First-principles data

## LiBa2AlSi2 (Ibam)
r2SCAN with spin-orbit coupling results
Eg (r2SCAN+SOC): 0.00 eV

## scandium(III) telluride (Sc2Te3) (C2/m, #12)
r2SCAN with spin-orbit coupling results
Eg (r2SCAN+SOC): 0.00 eV

## Pb6S5 (C2/m)
r2SCAN with spin-orbit coupling results
Eg (r2SCAN+SOC): 0.00 eV

## B6C (R-3m, #166)
r2SCAN with spin-orbit coupling results
Eg (r2SCAN+SOC): 0.00 eV

## CuInSeS (Pmm2, #25)
r2SCAN with spin-orbit coupling results
Eg (r2SCAN+SOC): 0.21 eV

## CaGeSI (P-3m1, #164)
r2SCAN with spin-orbit coupling results
Eg (r2SCAN+SOC): 0.09 eV

## LiSe (P63/mmc)
r2SCAN with spin-orbit coupling results
Eg (r2SCAN+SOC): 0.00 eV